With LDA on r2SCAN+rVV10 geometries, we obtain for an isolated slab with 5 metal-atom layers built from bulk P21/c HfO₂ in the (111) orientation (2 O replaced by NH on each surface per 49 Å² cell) (remark: not checked against measurements) an E_surf (mean of both faces, relative to the crystal and free NH3 and H2O at 0 K) of 2.20 J/m², a relative energy (references: monoclinic P21/c bulk, free NH₃ and free H₂O, 0 K) of 667.3 meV per cation and an E(products) − E(reactants) per O replaced by NH when the bare slab reacts with NH₃ and liberates H₂O of 0.843 eV.
Calculations on an unsupported (100) nanosheet comprising 6 cationic layers of antipolar Pbca-ZrO₂ (indices in the a, b, c = 10.1, 5.3, 5.1 Å setting, adsorbate-free) with LDA on r2SCAN+rVV10 geometries (remark: not checked against measurements) yield an E_surf (mean of both faces) of 1.95 J/m², a ΔE_tot w.r.t. the bulk P21/c phase of 569.0 meV per cation, a bulk energy difference ΔE, parent phase minus monoclinic (P21/c) phase of 26.4 meV per cation and an abs(E_vac(top face) − E_vac(bottom face)) of 0.00 eV.
With HSE06 on r2SCAN+rVV10 geometries, we obtain for a Pca2_1 Hf₀.₅Zr₀.₅O₂ (111) slab in vacuum (2 cation layers) (polar direction c, Hf/Zr/Hf/Zr plane sequence, 1×2 slab cell, O²⁻ addition (positive face) and removal (negative face), 1 of each per 91 Å² cell) (remark: not checked against measurements; it may have no barrier to the lower form; only metastable) an E_surf (mean of both faces) of 1.41 J/m², a ΔE_tot w.r.t. the bulk P21/c phase of 1066.3 meV per cation, a ΔE per added surface charge pair vs. the bare slab (ΔE < 0 is favorable) of 2.561 eV, a vacuum level of the positively polarized surface relative to the negatively polarized surface of 0.45 eV and a shift in bulk-based ionization potential from the bare-slab value (averaged over both surfaces) of -0.08 eV.